hydrogenated amorphous silicon carbide (SiC:H) with 42% H (modelled as Si40C44H60), reaction Si-Si + HBr → Si-Br + H-Si of one molecule with one Si-Si bond, lowest found in a search over such bonds
functional: PBE0-D3(BJ) on r²SCAN+rVV10 geometries
remark: barely checked against measurements; the glass is a bond-switching model; probably about 0.2 eV too low, to judge by coupled cluster on molecules
transition-state energy relative to the gas-phase molecule and pristine glass: 1.25 eV

Ru(0001) with no preadsorbed species, band of the Ta-Cl stretch of Cl bonded to Ta (one mode per cell) at the reacting site after the step TaCl5 → TaCl4* + Cl*, slab model with a cell area of 1.0 nm²
functional: r²SCAN+rVV10
remark: the product may have lower forms
average bond length for the stretching mode: 2.299 Å
longitudinal Cartesian force constant between the bonded atoms: 12.8 eV/Å²

Cu [Fm-3m], cleavage through a sheet of Mg on Cu sites in the (100) plane, 3.92 Mg per nm² or 1 per 4 primitive cells of the plane, neutral cell, cut between atomic planes 1.79 Å apart, with Mg on the relaxed surface after cleaving
functional: r2SCAN meta-GGA
Bader charge on Mg: 1.40 e
shortest Mg-Cu interatomic distance: 2.577 Å
height of magnesium relative to the outermost substrate atom: 0.43 Å

Ru(EtCp)2 adsorbed on bare Ge(100), with buckled dimers (p(2×2)), non-dissociative adsorption, θ = 0.78 nm⁻²
functional: r²SCAN+rVV10
remark: partly dissociated, with a bond stretched by over 18%
net atoms-in-molecules (Bader) charge on the adsorbate: -0.20 e
ΔE_vac on adsorption: -1.21 eV

HfSiO4 (hafnium orthosilicate) [I41/amd], vanadium substitutional on Hf, charge -1, spin 1, about Cs symmetry, nucleus: Si with 4 O at 1.62 to 1.63 Å, 2.85 Å from the atom with the most spin
functional: HSE06 hybrid DFT
remark: the isotropic part lacks core polarization
²⁹Si isotropic hyperfine coupling constant: -0.92 MHz
b(²⁹Si) (A∥ = a + 2b): -0.67 MHz

TiSi2(001) (Strukturbericht C54, clean surface), N atom (in C3H8N; bonded to 2 C, and to Ti of the surface) of reacted Ti(NEtMe)4 (split into C9H24N3Ti (on Si and Ti) and C3H8N (on Ti)), surface concentration Γ = 0.64 nm⁻²
functional: RPBE ΔSCF on r²SCAN+rVV10 geometries
remark: not checked against measurements; the thin slab distorts; the surface is metastable, as it has a lower form; other products may be lower
core-level N 1s binding-energy shift (relative to N bonded to 2 C and Ti in gaseous Ti(NEtMe)4, after adding the adsorbate-free surface's work function): -1.36 eV

zinc-blende GaAs [F-43m], Au on Ga's site, net spin 2 μB at charge 0 and 1 μB at charge -1
functional: r2SCAN meta-GGA
remark: the spin is unsure; such barriers missed their lab check, and real ones can be far lower
activation barrier for capture of an electron at charge 0, Marcus model: 0.88 eV
Marcus-theory energy barrier to hole capture, initial charge -1: 0.16 eV

*Zn(C2H5)2 → *Zn(C2H5) + *C2H5 on Ir(111) (C2H5 precoverage 4.8 nm⁻²), periodic surface cell of 1.03 square nanometres
functional: r²SCAN+rVV10//rev-vdW-DF2
remark: the same calculation in rev-vdW-DF2 missed its lab check on clean surfaces' barriers
apparent activation energy relative to the gas-phase reactant: -0.93 eV
ΔE_TS relative to the clean surface (gas-phase reference for both): 1.48 eV

the reaction Hf(N(CH3)2)2(NH2)(Cp)* → Hf(N(CH3)2)(NH2)(Cp)* + N(CH3)2* on Hf/N-terminated HfN(100)
functional: harmonic transition-state theory on RPBE//rev-vdW-DF2
log10 k_fwd (s⁻¹) at 200 °C: 8.6
log10 k_fwd (s⁻¹) at 300 °C: 9.4
log10 k_fwd (s⁻¹) at 400 °C: 10.1
log10 of the site-normalized backward rate constant in s⁻¹ at unit coverages, 300 °C: -0.6

4H-carborundum, complex formed by a vanadium substitutional on Si and an interstitial H atom, 4H polytype, charge -1, spin 1/2, on the hexagonal site of Si, about Cs symmetry, nucleus: Si with 4 C at 1.85 to 1.89 Å, 3.09 Å from the atom with the most spin, mean of 2 alike
functional: DD-PBE0 on HSE06 geometries
remark: a mean over unlike nuclei or directions; the isotropic part lacks core polarization
²⁹Si isotropic hyperfine coupling constant: -17.0 MHz
b(²⁹Si) (A∥ = a + 2b): -1.14 MHz

bare (110)-oriented tungsten surface, surface W atom (bonded to 10 W, and to Br of the adsorbate; level with the adsorbate-free surface's top heavy atom; one of 4 alike) beside reacted TiBr4 (split into Br2Ti (on W) and 2 × Br (on W)), surface concentration Γ = 0.88 nm⁻²
functional: r²SCAN+rVV10
remark: other products may be lower
d_min(W–W): 2.68 Å
maximum W–W bond length: 3.21 Å
substrate–adsorbate bond distance d(W–Br): 2.66 Å

In-Ga-Zn oxide (amorphous, 2:1:3 metal atomic ratio), Zn atom (with a share of the trapped electrons; neighbours O at 1.91, 2.01 and 2.07 Å; nearest metal In at 2.54 Å; 3.07 Å from the defect) at interstitial H (charge -1; as a hydroxyl; nearest metals Zn at 2.3 Å, Zn at 2.4 Å, Zn at 2.5 Å, Zn at 2.6 Å and In at 2.8 Å)
functional: HSE06 on r²SCAN geometries
remark: such values missed their lab check; a learned potential made the glass; metals trap two of the electrons, and in HSE06 such forms are almost never as stable as charge +1; includes a lasting rearrangement of the glass
⁶⁷Zn quadrupole coupling constant (C_Q): -22.3 MHz
quadrupolar asymmetry parameter η_Q: 0.20